crystal & system & theory & remark & result \\
\hline
a-HfO2 (6.7 OH nm⁻²) bearing O-Ru(dmpd)* from O-H* + Ru(dmpd)2 → O-Ru(dmpd)* + Hdmpd & reaction Ru(dmpd)* + H2 → RuH(dmpd)* + H* (with that H on an atom that held the fragment), supercell area 1.19 nm², p_gas = 10 Pa & transition-state theory on optB88-vdW//r2SCAN+rVV10 & not checked against measurements; one patch of a glass that a learned potential made; the precursor's own reaction is doubtful; the product can fall back, so it assumes a further step that takes 1 s; the product is barely a minimum & log10 of the net rate per site in s⁻¹ at 150 °C, for this reaction in the absence of competing ones -19.5; log10 of the net rate per site in s⁻¹ at 250 °C, for this reaction in the absence of competing ones -17.8; log10 of the net rate per site in s⁻¹ at 350 °C, for this reaction in the absence of competing ones -16.7; log10 of the net rate per site in s⁻¹ at 450 °C, for this reaction in the absence of competing ones -15.9 \\
a-SiO2 with a surface OH coverage of 4.1 per nm² & reaction O-[C3H9Si]* + Mo(MeCp)(CO)2(NO) → O-Mo(CO)2(NO)* + [C3H9Si]MeCp (Mo(MeCp)(CO)2(NO) = dicarbonyl(methylcyclopentadienyl)(nitrosyl)molybdenum) at a full inhibitor layer of (dimethylamino)trimethylsilane (bound by SiMe3(NMe2) + H* → SiC3H9* + C2H7N; 2.8 per nm²), supercell area 1.45 nm², p_gas = 10 Pa & transition-state theory on ωB97M-V//r2SCAN+rVV10 & not checked against measurements; from a constrained structure, not a true saddle; one patch of a glass that a learned potential made; the final products' energy is unknown; the slab has a lower form; with estimated vibrations & log10 of the net rate per site in s⁻¹ at 150 °C, for this reaction in the absence of competing ones -43.9; log10 of the net rate per site in s⁻¹ at 250 °C, for this reaction in the absence of competing ones -35.7; log10 of the net rate per site in s⁻¹ at 350 °C, for this reaction in the absence of competing ones -30.2 \\
clean tungsten (110) surface & reaction MoO2Cl2 → MoOCl2* + O* at a full inhibitor layer of butanethiol (bound by BuSH → C4H9S* + ½ H2; 6.1 per nm²), less one molecule per cell,, supercell area 1.48 nm², p_gas = 10 Pa & transition-state theory on optB88-vdW//r2SCAN+rVV10 & not checked against measurements; from a constrained structure, not a true saddle; the adsorbed precursor is ionized, so this holds only at about one per cell; the rate leaves out the wait in a deeper state, so may be far too fast; the reference layer relaxed to a lower form; the top may be a constrained point on the way into the layer; with estimated vibrations & log10 of the net rate per site in s⁻¹ at 250 °C, for this reaction in the absence of competing ones 4.2; log10 of the net rate per site in s⁻¹ at 400 °C, for this reaction in the absence of competing ones 3.9; log10 of the net rate per site in s⁻¹ at 550 °C, for this reaction in the absence of competing ones 3.4 \\
clean ruthenium (0001) surface & reaction HfCp(NMe2)3 → Hf(C5H5)(NMe2)2* + NMe2* (HfCp(NMe2)3 = (cyclopentadienyl)tris(dimethylamido)hafnium) at a full inhibitor layer of 1-octanethiol (bound by OctSH → C8H17S* + ½ H2; 5.7 per nm²), supercell area 1.57 nm², p_gas = 10 Pa & transition-state theory on optB88-vdW//r2SCAN+rVV10 & not checked against measurements; a structure isn't fully relaxed; a surface atom is drawn up, over an unknown barrier; from a constrained structure, not a true saddle; the final products' energy is unknown; the inhibitors move aside, over an unknown barrier; with estimated vibrations & log10 of the net rate per site in s⁻¹ at 150 °C, for this reaction in the absence of competing ones -90.5; log10 of the net rate per site in s⁻¹ at 250 °C, for this reaction in the absence of competing ones -74.6; log10 of the net rate per site in s⁻¹ at 350 °C, for this reaction in the absence of competing ones -63.7 \\
clean copper (111) surface & reaction Ta(NtBu)(NMe2)3 → C10H26N4Ta* + H* (by C-H scission; Ta(NtBu)(NMe2)3 = (tert-butylimido)tris(dimethylamido)tantalum) at a full inhibitor layer of aniline (bound by aniline → C6H6N* + ½ H2; 5.4 per nm²), supercell area 1.48 nm², p_gas = 10 Pa & transition-state theory on rev-vdW-DF2//r2SCAN+rVV10 & not checked against measurements; a surface atom is drawn up, over an unknown barrier; from a constrained structure, not a true saddle; the final products' energy is unknown; with estimated vibrations & log10 of the net rate per site in s⁻¹ at 150 °C, for this reaction in the absence of competing ones -33.9; log10 of the net rate per site in s⁻¹ at 250 °C, for this reaction in the absence of competing ones -28.4; log10 of the net rate per site in s⁻¹ at 350 °C, for this reaction in the absence of competing ones -24.6 \\
bare TiN(100) slab & reaction C6H5S* + H2 → PhSH + H* at a full inhibitor layer of benzenethiol (bound by PhSH → C6H5S* + ½ H2; 2.8 per nm²), supercell area 1.78 nm², p_gas = 10 Pa & transition-state theory on rev-vdW-DF2//r2SCAN+rVV10 & r2SCAN+rVV10 missed its lab check on layers' densities and losses; other bonds change too; the loss may only thin the layer & log10 of the net rate per site in s⁻¹ at 150 °C, for this reaction in the absence of competing ones -16.3; log10 of the net rate per site in s⁻¹ at 250 °C, for this reaction in the absence of competing ones -11.6; log10 of the net rate per site in s⁻¹ at 350 °C, for this reaction in the absence of competing ones -8.5; log10 of the net rate per site in s⁻¹ at 450 °C, for this reaction in the absence of competing ones -6.3 \\
a-Si3N4 with an areal density of 4.3 per nm² for NH2 and 4.3 per nm² for NH & reaction [C8H17O3P]H* + Ru(EtCp)2 → [C8H17O3P]Ru(EtCp)* + EtCpH (Ru(EtCp)2 = bis(ethylcyclopentadienyl)ruthenium) at a full inhibitor layer of octylphosphonic acid (bound by OctPO3H2 + NH2* → PC8H18O3* + NH3; 4.3 per nm²), less one molecule per cell,, supercell area 1.16 nm², p_gas = 10 Pa & transition-state theory on r2SCAN+rVV10 & not checked against measurements; from a constrained structure, not a true saddle; its edge-sharing tetrahedra may be unusually reactive; one patch of a glass that a learned potential made; the product can fall back, so it assumes a further step that takes 1 s; the reference layer relaxed to a lower form; the separated products may be too high; the slab has a lower form; with estimated vibrations & log10 of the net rate per site in s⁻¹ at 150 °C, for this reaction in the absence of competing ones -25.4; log10 of the net rate per site in s⁻¹ at 250 °C, for this reaction in the absence of competing ones -22.9; log10 of the net rate per site in s⁻¹ at 350 °C, for this reaction in the absence of competing ones -18.7 \\